Simulation summary

r2SCAN+rVV10 gives B₁₂OS [R3m, No. 160] a shear modulus of 186 GPa and a Young's modulus of 435 GPa.
r²SCAN predicts that TiFeLa₂SiN₃ [P2₁/m, No. 11] has a shear modulus of 64 GPa and a Young's modulus of 161 GPa.
r2SCAN+U+rVV10 gives Cu₃CaO₄ [P4/mmm, No. 123] a shear modulus of 49 GPa and a Young's modulus of 128 GPa.
r²SCAN predicts that Na₄K₂PI₃ [P3̄m1, No. 164] has a shear modulus of 9 GPa and a Young's modulus of 22 GPa.
r2SCAN+rVV10 predicts that zinc-blende gallium bismide has a shear modulus of 24 GPa and a Young's modulus of 61 GPa.
r²SCAN gives Cu4In2GaAlS8 [P-4] a shear modulus of 32 GPa and a Young's modulus of 85 GPa.
r2SCAN+rVV10 predicts that PdFe₂Sb₆ [Pnnm, No. 58] has a shear modulus of 63 GPa and a Young's modulus of 155 GPa.
r²SCAN predicts that Mn2NiGa [I4/mmm] has a shear modulus of 55 GPa and a Young's modulus of 142 GPa.
r²SCAN gives AlAgSiS₄ [I4̄, No. 82] a shear modulus of 20 GPa and a Young's modulus of 51 GPa.
r²SCAN predicts that TiAlYSrO₆ [P2₁, No. 4] has a shear modulus of 114 GPa and a Young's modulus of 285 GPa.
r2SCAN+rVV10 predicts that SrRbSb [P4/nmm, No. 129] has a shear modulus of 8 GPa and a Young's modulus of 20 GPa.
GGA-PBEsol gives Mo2CrB2 [P4/mbm] a shear modulus of 200 GPa and a Young's modulus of 498 GPa.
r2SCAN+rVV10 gives Ni2N3O3F7 [Cm] a shear modulus of 24 GPa and a Young's modulus of 63 GPa.
r²SCAN gives Sr9La6Al6Re4O35 [Immm] a shear modulus of 94 GPa and a Young's modulus of 238 GPa.
r²SCAN gives WNb₃C₄ [R3̄m, No. 166] a shear modulus of 189 GPa and a Young's modulus of 474 GPa.
r²SCAN predicts that AlMn₅Ti₃ [C2/m, No. 12] has a shear modulus of 88 GPa and a Young's modulus of 180 GPa.
r²SCAN predicts that ZrGaSc₂CaN₅ [P3m1, No. 156] has a shear modulus of 123 GPa and a Young's modulus of 302 GPa.
DFT-LDA predicts that Fe₂Mn₃Li₅N₅ [Pmn2₁, No. 31] has a shear modulus of 83 GPa and a Young's modulus of 205 GPa.
r²SCAN gives PaTh₃La₃O₁₃ [R3, No. 146] a shear modulus of 72 GPa and a Young's modulus of 188 GPa.
GGA-PBEsol predicts that Co₂MgY [Pmma, No. 51] has a shear modulus of 41 GPa and a Young's modulus of 105 GPa.
r2SCAN+rVV10 predicts that SnPtLuLi [F4̄3m, No. 216] has a shear modulus of 63 GPa and a Young's modulus of 159 GPa.
r²SCAN gives titanium monoarsenide [P6₃/mmc, No. 194] (non-spin-polarized) a shear modulus of 79.4 GPa and a Young's modulus of 197 GPa.
r2SCAN+U predicts that GaIn₃Fe₃MnO₁₂ [P6₃/mmc, No. 194] has a shear modulus of 74 GPa and a Young's modulus of 197 GPa.
r2SCAN+rVV10 predicts that HgAuSrNaAs₂ [P3m1, No. 156] has a shear modulus of 30 GPa and a Young's modulus of 75 GPa.
r²SCAN predicts that Mn6N [C2/m] has a shear modulus of 69 GPa and a Young's modulus of 162 GPa.
r²SCAN gives W₂Mn₂O₉ [C2/c, No. 15] a shear modulus of 97 GPa and a Young's modulus of 242 GPa.
r²SCAN predicts that PtGa [P213] has a shear modulus of 62 GPa and a Young's modulus of 169 GPa.
r²SCAN predicts that ZrAuAl [F-43m] has a shear modulus of 60 GPa and a Young's modulus of 156 GPa.
r²SCAN gives NaCl-type lanthanum monoxide a shear modulus of 66 GPa and a Young's modulus of 170 GPa.
r²SCAN predicts that half-Heusler MnNiSb [F-43m] has a shear modulus of 56 GPa and a Young's modulus of 144 GPa.
r²SCAN gives tetragonal tungsten silicide [I4/mmm, No. 139] a shear modulus of 208 GPa and a Young's modulus of 482 GPa. As measured, it has a shear modulus of 204 GPa and a Young's modulus of 468 GPa.
r²SCAN predicts that antifluorite dipotassium monoxide has a shear modulus of 15 GPa and a Young's modulus of 39 GPa.